| crystal | space group | system | theory | magnetic moment per atom [μB/atom] |
|---|---|---|---|---|
| HfVO4 (hafnium vanadium oxide) | Cmmm, orthorhombic | - | r2SCAN+rVV10 | 0.17 |
| LiPbTiH6 (lithium lead titanium hydride) | F-43m, cubic | - | PBE | 0.06 |
| MnCdTe2 | R3m | spins ferromagnetic | PBE | 1.25 |
| Ir3Co7 intermetallic | P3m1, trigonal | +1% biaxial strain in the (0001) plane | PBEsol | 1.14 |